At the binary-encounter-Bethe (BEB) theory on G0W0 levels//ωB97X-D3(BJ) level, gaseous EtCOOH (name: propionic acid) (remark: this method missed its lab check) shows a maximum total ionisation cross section by electron impact of 10.8 Å².